Calculated properties

Q: What does a mean-field microkinetic model on RPBE//rev-vdW-DF2 (worse than guessing on published processes) give for thermally activated ALD of MoSi2 on the silicon-terminated (10-11) plane of its hexagonal form, dosing Mo(C6H6)2 and then SiH3CH3 (doses: 10 Pa for 2 s then 100 Pa for 10 s, with 5 s purges) (remark: this model missed its lab check; the model has no sink for the precursor's carbon, so any that stays limits growth; no growth of MoSi2; that may be false, as this functional puts deposition too far uphill)?
A: The net number of Mo atoms deposited per unit area per cycle at 400 °C is 0.00 atoms/nm² and the net number of Si atoms deposited per unit area per cycle at 400 °C is 0.00 atoms/nm².